Simulation summary

According to DFT-r2SCAN, InScN2 (P3m1) has a lowest ω_opt(Γ) (< 0 if imaginary) of 125.9 1/cm.